Computed values

crystal  case  theory  remark  nuclear quadrupole coupling constant C_Q of ¹⁷O [MHz]
non-crystalline In-Ga oxide of metal composition In:Ga = 3:1  O atom (bonded to 2 In and 1 Ga; 3.80 Å from the defect) at interstitial H (charge -1; as a hydroxyl; nearest metals Ga at 2.4 Å, In at 2.4 Å, In at 2.5 Å, In at 2.7 Å and In at 3.5 Å)  HSE06 on r2SCAN geometries  such values missed their lab check; a learned potential made the glass; metals trap two of the electrons, and in HSE06 such forms are almost never as stable as charge +1; includes a lasting rearrangement of the glass  5.44